Simulation summary

Q: What does DFT-r2SCAN give for intermetallic MnCu5 [No. 12]?
A: The shear modulus is 56.0 GPa, the Young's modulus is 149 GPa, the Poisson coefficient is 0.33, the density is 8.61 g/cc, the B is 145 GPa and the universal anisotropy index A^U is 2.1.

Task: estimate the DFT-r2SCAN result for the strontium manganese sulfide SrMn4S8 [No. 166].
Answer: shear modulus 18.2 GPa, Young's modulus 47.3 GPa, Poisson coefficient 0.30, density 3.17 g/cc, B 36.9 GPa and universal anisotropy index A^U 0.66

Q: What does DFT-r2SCAN give for the barium strontium tin oxide Ba2SrSn2O7 [No. 139]?
A: The shear modulus is 69.3 GPa, the Young's modulus is 176 GPa, the Poisson coefficient is 0.27, the density is 6.52 g/cc, the B is 127 GPa and the universal anisotropy index A^U is 0.18.

Task: estimate the DFT-r2SCAN result for intermetallic CaPtAl5 [No. 123].
Answer: shear modulus 64.2 GPa, Young's modulus 155 GPa, Poisson coefficient 0.21, density 4.79 g/cc, B 89.3 GPa and universal anisotropy index A^U 0.22

Q: What does DFT-r2SCAN give for intermetallic Ca2Au3Ga [No. 25]?
A: The shear modulus is 20.4 GPa, the Young's modulus is 55.3 GPa, the Poisson coefficient is 0.35, the density is 9.21 g/cc, the B is 53.9 GPa and the universal anisotropy index A^U is 1.0.

Q: What does DFT-r2SCAN give for intermetallic Ba2Ag4Zn3Ga [No. 115]?
A: The shear modulus is 9.5 GPa, the Young's modulus is 27.0 GPa, the Poisson coefficient is 0.41, the density is 6.93 g/cc, the B is 51.9 GPa and the universal anisotropy index A^U is 11.

Q: What does DFT-r2SCAN give for Sr3In2 [C2/c]?
A: The shear modulus is 13.3 GPa, the Young's modulus is 34.2 GPa, the Poisson coefficient is 0.28, the density is 4.42 g/cc, the B is 25.8 GPa and the universal anisotropy index A^U is 1.9.

Q: What does DFT-r2SCAN give for CaPtZnGa2 [Imm2]?
A: The shear modulus is 25.3 GPa, the Young's modulus is 68.7 GPa, the Poisson coefficient is 0.36, the density is 7.68 g/cc, the B is 79.0 GPa and the universal anisotropy index A^U is 0.45.